First-principles data

B3 ZnO
functional: r2SCAN
density: 5.70 g/cm³
decomposition energy ΔEd (compound minus competing phases): 9 meV per atom
crystal binding energy relative to isolated atoms: 3.76 eV atom⁻¹
measured: ZnO (P63mc): cohesive energy = 173.8 kcal/mol; ZnO (zincite, P63mc): density = 5.66 g/cm³ (293 K)

La3Cu2Sn7 (Cmmm)
functional: r2SCAN
K0: 68 GPa

MgSc2O4 (No. 62)
functional: r2SCAN
cell volume per atom: 10.9 Å³ per atom

In2BiSb (No. 122)
functional: r2SCAN+rVV10
remark: only rough, in a semimetal
second-largest principal plasma energy ħω_p as a fraction of the largest: 0.98

RbAu3Ga2 (No. 62)
functional: r2SCAN
density: 10.17 g/cm³
decomposition energy ΔEd (compound minus competing phases): -22 meV per atom
crystal binding energy relative to isolated atoms: 3.14 eV atom⁻¹
N(EF): 0.28 per eV per atom

Y5Re2O12 (No. 12)
functional: r2SCAN
remark: the magnetic order is undecided
total magnetic moment per atom: 0.00 μB/atom

crednerite CuMnO2
functional: r2SCAN+U
calculated EP at the smallest direct gap: 0.25 eV
calculated energy of the absorption threshold above the fundamental gap: 0.30 eV
birefringence value (Δn) at λ = 589 nm: 1.178
optical constant n at 589 nm: 2.89

Mg2CdSe3 (No. 36), temperature: 300
functional: r2SCAN+rVV10
c-axis phonon thermal conductivity κph at T = 300 K (Boltzmann transport equation, r²SCAN meta-GGA): 6.24 W m⁻¹ K⁻¹